DFT results

At the ωB97M-V/SMD//B3LYP-D4 level, the reaction of NH₂O⁻(aq) with the low-k SiOCH model cluster Si(OSiH₃)(OH)₂-CH₃ that cleaves the Si–C bond (3 additional explicit water molecules, 1 M etchant, associative mechanism) (remark: this method missed its lab check) shows a Gibbs energy change ΔG for forming the prereaction complex from the separated reactants at 25 °C of -22.3 kJ/mol, a ΔG‡(TS1) vs. separated reactants (Si–O formation, 25 °C) of 23.9 kJ/mol, a ΔG(INT) vs. separated reactants (adduct, 25 °C) of 9.4 kJ/mol, a ΔG‡(TS2) with respect to the separated reactants for Si–C scission with H transfer at 25 °C of 124.6 kJ/mol and a G(product complex) − G(separated reactants) at 25 °C of -98.9 kJ/mol. According to r2SCAN on r2SCAN+rVV10 geometries, the adsorbed product of the step MeOH → OMe* + H* (MeOH dissociates at a bond to H) on bare InP(110) surface (θ = 0.68 nm⁻²) (remark: the product may have lower forms) has a ΔE_vac relative to the adsorbate-free surface of 0.04 eV. According to LAK on r2SCAN geometries, an In atom (bonded to 5 O; to 6 O without the defect; 2.40 Å from the defect) at an O vacancy (charge +2; the missing O was bonded to 4 In; nearest metals In at 2.1 Å, In at 2.2 Å, In at 2.4 Å, In at 2.6 Å and In at 3.5 Å) in amorphous ternary oxide containing indium and gallium in a mole ratio of 3 to 1 (remark: such values missed their lab check, which had only other elements; a learned potential made the glass; the structure isn't a minimum in HSE06) has a ¹¹⁵In NQCC (C_Q) of -151 MHz. According to rev-vdW-DF2, the band of the O-H stretch of weakly hydrogen-bonded OH bonded to Si (one mode per cell) at the reacting site before the step O-MoOCl3* + H2S → O-MoOCl2(SH)* + HCl (earlier: MoOCl4 binds at O-H and loses Cl as HCl) on α-cristobalite SiO2(101) with 4.9 single silanols per nm² (1.6 nm² cell) (remark: not checked against measurements) has an IIR per cell (E ⊥ surface) of 38 km/mol. According to r²SCAN, an O atom (bonded to 1 In and 2 Ga; 3.28 Å from the defect) at interstitial H (charge +1; as a hydroxyl; nearest metals Ga at 2.3 Å, Ga at 2.5 Å, Ga at 2.6 Å, In at 2.8 Å and In at 2.9 Å) in amorphous ternary oxide containing indium and gallium in a mole ratio of 1 to 2 (remark: not checked against measurements; a learned potential made the glass; without the cell's charged background, about 0.2 eV higher per unit of positive charge; with the core hole its sign may differ) has a ΔEB(O 1s, initial state) with respect to the pristine-film O average of 0.20 eV and an O 1s BE shift (initial state only, same atom, defective minus pristine) of 0.08 eV. At the RPBE ΔSCF on r2SCAN+rVV10 geometries level, an O atom (in C5H7CuO2; bonded to C, and to Al of the surface) of the adsorbed product of the step Cu(acac)2 → Cu(acac)* + acac* on pristine Al(111) (θ = 0.91 nm⁻²) (remark: its lab check passed, but had no case like this; the product may have lower forms) shows an O 1s binding energy (referenced to the Fermi level, calibrated to one measured line) of 531.89 eV. According to HSE06 + one-dimensional multiphonon theory, a complex of a N vacancy and a Zn-on-Ga substitution in wurtzite gallium nitride (space group P6₃mc, no. 186) (total spin moment of 1 μB in the +1 charge state and 0 μB in the 0 charge state) (remark: one charge is never the lowest (negative U); other routes probably dominate; such values missed their lab check badly, and real capture can be far faster) has a direct NMP electron capture cross section, 300 K, charge state +1 of 1.1e-18 cm², a direct NMP electron capture cross section, 150 K, charge state +1 of 5.5e-20 cm², a direct NMP electron capture cross section, 450 K, charge state +1 of 1.2e-17 cm², a direct multiphonon rate coefficient for electron capture at room temperature into the defect with initial charge q = +1 of 2.9e-11 cm³/s and a local Arrhenius activation energy of the electron-capture cross-section σn at about 300 K, trap charge +1 before capture of 0.15 eV. According to HSE06, a complex of a Ca-on-Al substitution and a Be-on-Al substitution in wurtzite aluminum nitride (space group P6₃mc, no. 186) (charge -1, spin 1/2, about C1 symmetry, nucleus: N with 4 Al at 1.86 to 1.90 Å, 2.82 Å from the atom with the most spin) has a p-orbital spin population in the atom's PAW sphere of 0.022 electrons.